DFT results

With rVV10, we obtain for ZnBr2 (I41/acd) a calculated VBM–CBM gap of 2.62 eV. With OFR2, we obtain for rhombohedral elemental antimony a stiffness matrix element C33 of 53.3 GPa, a stiffness matrix element C44 of 38.7 GPa and a stiffness matrix element C66 of 38.3 GPa. In experiments on it, the C33 is 45 GPa (single crystal, 295 K), the C44 is 39.5 GPa (α-As type) and the C66 is 34.2 GPa (single crystal, 298 K).